We ran transition-state theory on ωB97M-V//r2SCAN+rVV10 on SiCl4 adsorbed on amorphous SiO₂ film surface with an areal OH density of 4.1/nm² (in-plane cell area 1.45 nm²) (remark: not checked against measurements; one patch of a glass that a learned potential made; the reference surface relaxed to a lower form; the slab has a lower form) and found that its kB T² d ln k_des/dT for molecular desorption at 250 °C is 0.51 eV, its log10 k_des (k_des in s⁻¹) for desorption of the intact molecule at 150 °C is 9.7, its log10 k_des (k_des in s⁻¹) for desorption of the intact molecule at 250 °C is 10.9, its log10 k_des (k_des in s⁻¹) for desorption of the intact molecule at 350 °C is 11.6 and its log10 k_des (k_des in s⁻¹) for desorption of the intact molecule at 450 °C is 12.2.